At the r2SCAN level, AgCuPO4 (space group I-4) shows an electron effective mass in the ab plane of 4.1 m0 and an electron effective mass along c of 3.9 m0.